α-cristobalite SiO2(101) with 4.9 single silanols per nm², C atom (in C3H7AlO; bonded to 3 H and C; one of 2 alike) of the adsorbed product of the step O-AlMe(OiPr)* + H → O-Al(OiPr)* + CH4 (earlier: AlMe2(OiPr) monomer binds at O-H and loses Me as CH4), coverage 0.61 per nm² by PBEsol ΔSCF on r2SCAN+rVV10 geometries (remark: not checked against measurements; the product may have lower forms) => C 1s core-level shift with respect to C bound to 3 H and one C in gas-phase dimethylaluminum isopropoxide (DMAI) -0.39 eV